Calculated properties

Y6C2NTe3 in C2/m by r²SCAN -> ε2^inter(0.5 eV) 0.45, ε2^inter(0.75 eV) 0.11, ε2^inter(1 eV) 0.03, ε2^inter(1.25 eV) 0.69, ε2^inter(1.5 eV) 2.7, ε2^inter(2 eV) 7.6
Y3Au4Ge2 in C2/m by r²SCAN -> ε2^inter(3 eV) 9.3, ε2^inter(5 eV) 9.4